compound  space group  functional  result
LaPtNi  Imma, No. 74  DFT (r2SCAN)  DOS near EF (about ±0.2 eV) 0.486 states/eV per atom; free-carrier plasma energy averaged over all directions 3.213 eV; mean ρ0 × λ over crystal directions 20.40 10⁻¹⁶ Ω m²
NbWIr₆  P6̄m2, No. 187  HISS+SOC  DOS near EF (about ±0.2 eV) 0.318 states/eV per atom